Computed values

compound; space group; theory; result
VCrFeAl; F-43m, cubic; r2SCAN meta-GGA; "magnetisation 0.47 T; spin polarisation at Fermi level -98 %"
Ag3UBr2F6; C2/m, monoclinic; r2SCAN+U; magnetisation 0.048 T